Crystal & Symmetry & System & Method & Remark & ¹¹¹Cd isotropic hyperfine coupling constant [MHz] & Axial part (A∥ − a$_{iso}$)/2 of the cadmium-111 hyperfine interaction [MHz] \\
\hline
wurtzite GaN & P63mc & Cd on Ga's site next to Zn on Ga's site, charge 0, spin 1, about C1 symmetry, nucleus: Cd with 4 N at 2.12 to 2.23 Å, part of the defect, 2.17 Å from the atom with the most spin & PBEsol on HSE06 geometries & the isotropic part lacks core polarization & 121 & 12.4 \\